Computed values

Crystal	Space group	System	Method	Remark	Result
Pb₆S₂Se₃Te	P3m1, No. 156	neutral Pb vacancy (site 6 of 6), 36-site supercell	TASK	-	computed widest gap near the Fermi level 1.693 eV; computed gap between filled and empty levels 0.000 eV
MgBeZn2O4	I-42m	(100) surface, 8.8 Å film	SevenNet-l3i5 (machine-learned potential)	-	surface energy 2.46 J/m2
Ti₆N	P-31m, No. 162	neutral Ti vacancy, 28-site supercell	r2SCAN meta-GGA	-	density of states within about 0.4 eV of the Fermi level 0.915 states/eV per atom
Pd₅Al₂	C2/c, No. 15	-	EAM (force field)	-	lowest optical phonon at the zone centre (negative if imaginary) 73.98 cm⁻¹
Sc₂GeTe	P6₃/mmc, No. 194	-	DFT (PBEsol)	-	volume 22.4 Å³/atom
Ba₂SrZn	-	(110) film, approx. thickness 8 Å, La instead of the outermost Ba	optB88-vdW	-	work function 1.85 eV
(10-10)-oriented dizirconium silicide surface	P-62m, No. 189	6.3 Å thick	AM05	-	density of states within about 0.2 eV of the Fermi level 1.533 states/eV per atom
AlInGa₂O₆	P3₁, No. 144	-	r2SCAN+D3(BJ)	doubtful: it includes the strain energy of another functional's geometry	formation energy -2.13 eV/atom
(001)-oriented Pd₂AsTe surface	P2₁/c, No. 14	8.6 Å thick	r2SCAN meta-GGA	-	density of states within about 0.2 eV of the Fermi level 0.420 states/eV per atom
Zn₃Mo₂O₉	P2₁/m, No. 11	-	HISS	-	computed widest gap near the Fermi level 5.122 eV; computed gap between filled and empty levels 5.122 eV
Ba₃W₂O₉	R-3m, No. 166	Sr substituting for Ba (site 1 of 2), 1 out of 12	r2SCAN meta-GGA	-	substitution energy -0.06 eV
manganese gallium selenide	I-4, No. 82	Al substituting for Mn, 1 out of 5	DFT (PBEsol)	-	net spin moment of the cell 19.07 μB; largest spin moment on one atom 4.040 μB